DFT results

GaAlO₃ (R3c) was studied in a calculation of effective masses (r2SCAN on HSE06's structure, without spin-orbit coupling), where its direction-averaged hole mass equals 2.05 m_e, its DOS effective mass of electrons mde equals 0.36 m_e, its minimum directional electron effective mass equals 0.36 m_e, its electron effective mass in the heaviest direction equals 0.38 m_e, its energy of the next band above the CBM at the same k-point, relative to the CBM equals 3.13 eV and its hole density-of-states effective mass equals 6.96 m_e.
Within r2SCAN+D4, averaged at 300 K, ordered HfSe₁.₅S₁.₅ (Pm) is found to have a direction-averaged hole mass of 1.47 m_e.